{"formula": "Ag2CdSiS3Se", "sg": "Cm", "case": "(010) surface, 11.7 Å film", "xc": "MACE-MPA-0+D3(BJ) (machine-learned potential)", "surface energy per unit area [J m⁻²]": 0.59}
{"formula": "TiF", "sg": "R-3m", "case": "sheet, 2 layers", "xc": "HSE06+D3(BJ)", "work function φ [eV]": 3.79}